| Crystal | Theory | Remark | Closest Ag separation at the diffusion saddle point (lowest-barrier hop) [angstrom] | z<sub>TS</sub> − z<sub>top</sub>(clean) for the lowest-barrier hop [angstrom] | Bader charge in the transition state (TS) of the easiest hop [e] | Size of the adatom's Hirshfeld spin moment at the activated state of the easiest hop [Bohr magnetons] |
|---|---|---|---|---|---|---|
| isolated Cu adatom on a pseudomorphic Ag monolayer on Ru(0001) | r²SCAN+rVV10 | the added element's arrangement is assumed | 2.47 | 1.96 | 0.09 | 0.00 |
| Ag self-adatom on Ag(111) | r²SCAN+rVV10 | - | 2.65 | 2.08 | 0.02 | 0.00 |